{"formula": "W3AlC2", "sg": "P63/mmc", "xc": "DFT-LDA", "electronic density of states near the Fermi level (within about 0.4 eV) [states/eV per atom]": 0.626}
{"formula": "YRu3B2", "sg": "P6/mmm", "xc": "WC", "electronic density of states near the Fermi level (within about 0.4 eV) [states/eV per atom]": 0.685}